Simulation summary

When AuSn2Sb2 (gold tin antimonide) [C222] (uniaxial strain ε = -1.5% along [100]) is calculated with GGA-PBEsol, the average DOS within approximately ±0.2 eV of the Fermi level is 0.488 states/eV per atom, the strain energy is 0.910 meV atom⁻¹ and the uniaxial stress (+ tensile, − compressive) is -0.832 GPa. When intermetallic PtAgCu [Imm2] (at 3 gigapascals) is calculated with LDA, the average DOS within approximately ±0.2 eV of the Fermi level is 0.384 states/eV per atom and the average Fermi velocity is 7.043 10⁵ m/s. We ran r²SCAN on In2NSb [Cm] (uniaxial ε_[100] = -3.6%, ε⊥ = 0) and found that its average DOS within approximately ±0.2 eV of the Fermi level is 0.135 states/eV per atom. When CrFeIr4Ge2 [R-3m] is calculated with PW91, the average DOS within approximately ±0.2 eV of the Fermi level is 0.865 states/eV per atom, the spin polarization around the Fermi energy is 3.12 % and the max. atomic spin moment ms is 2.908 Bohr magnetons. When cubic BiRb3 [Fm-3m] (uniaxial strain ε = +1.6% along [110]) is calculated with RPBE, the average DOS within approximately ±0.2 eV of the Fermi level is 0.049 states/eV per atom, the strain energy is 0.492 meV atom⁻¹ and the uniaxial stress (+ tensile, − compressive) is 0.173 GPa. We ran revTPSS on RuPd [R-3m] and found that its average DOS within approximately ±0.2 eV of the Fermi level is 1.396 states/eV per atom and its average Fermi velocity is 3.870 10⁵ m/s. When TaC [F-43m] is calculated with r²SCAN, the average DOS within approximately ±0.2 eV of the Fermi level is 0.319 states/eV per atom and the average Fermi velocity is 7.611 10⁵ m/s. When bcc Sb is calculated with PBE+SOC, the average DOS within approximately ±0.2 eV of the Fermi level is 0.590 states/eV per atom and the average Fermi velocity is 14.33 10⁵ m/s.